With LDA, we obtain for TaRhCoZn (I-4m2) a DOS within ~0.2 eV of EF of 0.371 states/eV per atom and a Fermi velocity averaged over the Fermi surface of 5.089 10⁵ m/s.

With r²SCAN, we obtain for monoclinic Ca2SnF8 (C2/m) an electron effective mass of 0.76 m_0.

Calculations on hexagonal Te2Se (P6_3mc) with rVV10 yield a volume of 31.6 Å³/atom.

Calculations on monoclinic ZrS3 (P2_1/m) (-1% [100] uniaxial strain) with revM11 yield a theoretical E_gap of 7.04 eV. In the lab, unstrained ZrS3 (ZrSe3 type, P21/m) shows an optical gap of 2.2 eV (optical absorption).

Calculations on WMoCSi (Pmm2) with PBEsol yield a theoretical E_gap of 0.00 eV.

Calculations on tetragonal Sr2WMoO8 (I-4) with HSE06 yield an E_f of -2.63 eV/atom.

Calculations on ZrTiAs2O (C2/m) with r2SCAN+D3(BJ) yield a theoretical E_gap of 0.00 eV.

With rVV10, we obtain for trigonal Sn3PtS6Se2 (P3m1) (-2.4% [11-20] uniaxial strain) a lowest zone-center optical phonon frequency (negative if imaginary) of 15.64 cm⁻¹.